Crystal, System, Method, Remark, "Vacuum-level shift ΔE_vac from the unmodified surface, with the slab-interior potential as reference [eV]"
initially bare 4H-SiC(11-20) slab + 22.4 H nm⁻², 1.07 nm² surface cell, RPBE//r2SCAN+rVV10, "a rebuilt layer, which a real surface needn't reach; r2SCAN+rVV10 missed its lab check on level shifts", -0.70
"initially bare hexagonal La2O3(0001), after replacing 3.3 O per nm² by 2 F each", 1.20 nm² cell, rev-vdW-DF2//r2SCAN+rVV10, "a rebuilt layer, which a real surface needn't reach", -0.36
"F-adsorbed Si(111) (θ = 10.4 F/nm², clean starting surface: 2×2 with adatoms and rest atoms)", 1.53 nm² surface cell, RPBE//r2SCAN+rVV10, "a rebuilt layer, which a real surface needn't reach; r2SCAN+rVV10 missed its lab check on level shifts", 1.48
"(111) surface of cubic bixbyite Y2O3, initially clean, following adsorption of 0.5 HBr nm⁻²", 1.94 nm² surface cell, rev-vdW-DF2//r2SCAN+rVV10, -, 0.08
"Ge(100)-(2×1), with one H on each dimer atom, after replacing 3.1 H per nm² by Br", 1.28 nm² cell, RPBE//r2SCAN+rVV10, r2SCAN+rVV10 missed its lab check on level shifts, 0.87
"F-substituted (4.3 N per nm², 3 F per N removed) AlN(10-10) with one F atop each top Al and one H atop each top N", 0.93 nm² surface cell, HSE06//r2SCAN+rVV10, "a rebuilt layer, which a real surface needn't reach", 0.27
α-MoO3(010) (initially bare) at a coverage of 5.4 HF/nm², 1.29 nm² surface cell, rev-vdW-DF2//r2SCAN+rVV10, "a rebuilt layer, which a real surface needn't reach; the slab may be too thin", -0.86
"initially bare rutile TiO2(110), after replacing 1.7 O per nm² by S", 1.15 nm² surface cell, HSE06//r2SCAN+rVV10, sensitive to the slab's thickness, 0.20
"hydroxylated monoclinic ZrO2(001) with a bridging OH coverage of 7.5 per nm², in which 0.9 OH per nm² have been replaced by Br", 1.07 nm² surface cell, rev-vdW-DF2//r2SCAN+rVV10, -, 0.37
"fluorinated α-Al2O3 (0001) surface with 15.3 bridging F/nm², after uptake of 2.9 HF/nm²", 1.37 nm² surface cell, HSE06//r2SCAN+rVV10, "a rebuilt layer, which a real surface needn't reach", -0.10
"GaN(10-10), with one OH on each top Ga and one H on each top N, after adsorbing 2.0 HF per nm²", 0.99 nm² cell, RPBE//r2SCAN+rVV10, "a rebuilt layer, which a real surface needn't reach", -0.38
"reconstructed amorphous Si3N4 containing F and NH, after uptake of 3.4 HF per nm²", 1.16 nm² surface cell, r2SCAN+rVV10, "a rebuilt layer, which a real surface needn't reach; one patch of a glass that a learned potential made", -0.38
"initially bare tetragonal SrTiO3(001), SrO-ended, after replacing 2.5 O per nm² by 2 Cl each", 1.21 nm² cell, HSE06//r2SCAN+rVV10, "a rebuilt layer, which a real surface needn't reach", 3.00
clean (110) surface of rutile-phase SnO2 following HBr adsorption to a coverage of 1.6 molecules/nm², 1.29 nm² surface cell, rev-vdW-DF2//r2SCAN+rVV10, sensitive to the slab's thickness, -0.10
"HF/a-HfO2 (coverage 15.1 nm⁻², clean starting surface)", 1.20 nm² surface cell, HSE06//r2SCAN+rVV10, "a rebuilt layer, which a real surface needn't reach; one patch of a glass that a learned potential made", 0.20
initially clean Cu2O(111) with 2.4 adsorbed HCl molecules per nm², 1.24 nm² surface cell, HSE06//r2SCAN+rVV10, "a rebuilt layer, which a real surface needn't reach", -0.15